{"formula": "AsO(C2H3O2)(OH)⁻ (aq)", "case": "trigonal pyramidal, singlet, ligand bound by 1 carboxyl O; ligand, in any protonation state: acetate", "xc": "ωB97M-V/SMD//B3LYP-D4 with no outer waters", "Wiberg index of the arsenic–carboxyl oxygen bond": 0.47, "Wiberg bond index (WBI) of the As–oxo bond": 1.22, "As–OH Wiberg bond index": 0.73}